Cr2Sr3Si3O12 (space group Ia-3d, no. 230)
functional: r2SCAN+U
bulk modulus: 155 GPa

CoFe3Pa2 (space group R-3m, no. 166)
functional: r2SCAN
bulk modulus: 129 GPa

Au2Zn3 (space group Fdd2)
functional: r2SCAN+rVV10
bulk modulus: 133 GPa

CsRbIr2Ta2O12 (space group Imm2)
functional: r2SCAN
bulk modulus: 119 GPa